Q: What does DFT-r2SCAN give for Al3Pd2 (No. 164) (on the lattice of Al3Ni2)?
A: The density of states within about 0.2 eV of the Fermi level is 0.188 states/eV per atom.

Q: What does DFT-HSE06 give for a freestanding sheet of Sn3S5Se?
A: The calculated smallest direct gap is 1.931 eV.

Q: What does DFT-PBE give for ZrMo2HfSi4 (No. 25) (at 4 GPa)?
A: The volume is 16.0 Å³ per atom.

Task: estimate the PET-OMat-S (machine-learned potential) result for Pt2SiO4 (No. 227).
Answer: volume 11.9 Å³ per atom